Simulation summary

## polar orthorhombic (Pca21) ZrO2 with Sc on 6.25% of the cation sites and compensating vacancies on 1.56% of the O sites, coherently strained (111) film, -1% biaxial, disorder represented by one Zr30Sc2O63 quasirandom cell, single ferroelectric domain, 1-axis long, 3-axis parallel to the fluorite-referenced polarization
DFT-r2SCAN results
remark: not checked against measurements
stiffness tensor element c11: 371 GPa
stiffness tensor element c22: 385 GPa
stiffness tensor element c33: 387 GPa
stiffness tensor element c23: 132 GPa
stiffness tensor element c13: 116 GPa
stiffness tensor element c12: 152 GPa

## wurtzite GaN in which Be replaces 4.17% of the cations and O replaces 4.17% of the anions, zero stress, one Ga46Be2N46O2 special quasirandom structure (SQS), single-domain
DFT (LDA) results
remark: not checked against measurements
stiffness tensor element c11: 351 GPa
stiffness tensor element c12: 130 GPa
stiffness tensor element c13: 98 GPa
stiffness tensor element c33: 404 GPa
stiffness tensor element c44: 93 GPa

## Pca2_1 ZrO2:(La,Y) with 3.12% La and 3.12% Y on the cation sublattice and 1.56% charge-compensating V_O on the O sublattice, unstressed, one Zr30LaYO63 special quasi-random structure, single-domain, long axis labelled 1, positive 3 along the polarization relative to the fluorite parent phase
DFT-r2SCAN results
remark: not checked against measurements
stiffness tensor element c11: 337 GPa
stiffness tensor element c22: 357 GPa
stiffness tensor element c33: 359 GPa
stiffness tensor element c23: 117 GPa
stiffness tensor element c13: 101 GPa
stiffness tensor element c12: 129 GPa

## Zr-substituted wurtzite Al0.75Sc0.25N (cation-site fraction 6.25%) with compensating cation vacancies (cation-site fraction 2.08%), zero stress, one Al32Sc12Zr3N48 special quasirandom structure (SQS), single-domain
DFT-r2SCAN results
remark: not checked against measurements
stiffness tensor element c11: 302 GPa
stiffness tensor element c12: 150 GPa
stiffness tensor element c13: 124 GPa
stiffness tensor element c33: 219 GPa
stiffness tensor element c44: 105 GPa

## polar orthorhombic (Pca21) Hf0.5Zr0.5O2, unstressed, one Hf16Zr16O64 special quasi-random structure, single-domain, long axis labelled 1, positive 3 along the polarization relative to the fluorite parent phase
DFT-r2SCAN results
remark: not checked against measurements
stiffness tensor element c11: 373 GPa
stiffness tensor element c22: 403 GPa
stiffness tensor element c33: 395 GPa
stiffness tensor element c23: 130 GPa
stiffness tensor element c13: 108 GPa
stiffness tensor element c12: 143 GPa

## polar orthorhombic (Pca21) HfO2, (001) thin film under -1% epitaxial strain, equal biaxial, single-domain, Cartesian 1 along the longest lattice vector, 3 along +P with fluorite as the zero of polarization
r2SCAN+rVV10 results
remark: not checked against measurements
stiffness tensor element c11: 455 GPa
stiffness tensor element c22: 427 GPa
stiffness tensor element c33: 425 GPa
stiffness tensor element c23: 146 GPa
stiffness tensor element c13: 136 GPa
stiffness tensor element c12: 186 GPa

## wurtzite-structure ZnO containing 4.17 at.% lithium and 4.17 at.% aluminum relative to total cations, zero stress, one Zn44Li2Al2O48 special quasirandom structure (SQS), single-domain
DFT-HSE06 results
remark: not checked against measurements
stiffness tensor element c11: 207 GPa
stiffness tensor element c12: 114 GPa
stiffness tensor element c13: 98 GPa
stiffness tensor element c33: 210 GPa
stiffness tensor element c44: 43 GPa

## wurtzite-structure ZnO with 8.33% of its cation sites occupied by Ca, single-domain (0001) epitaxial film, +1% biaxial strain, alloy modeled by one Zn44Ca4O48 SQS
DFT-PBEsol results
remark: not checked against measurements
stiffness tensor element c11: 189 GPa
stiffness tensor element c12: 115 GPa
stiffness tensor element c13: 103 GPa
stiffness tensor element c33: 165 GPa
stiffness tensor element c44: 37 GPa